DFT results

MgCdZn4O6 (R3), neutral interstitial Cu, 24-atom cell, μi = μi(pure element) | MACE-MPA-0 (machine-learned potential) | defect formation enthalpy ΔHf: 3.46 eV
ordered Si2.5Ge0.5C2 (Cm), neutral C vacancy (site 2 of 2), 30-atom cell, μi = μi(pure element) | DFT-PBE | defect formation enthalpy ΔHf: 3.23 eV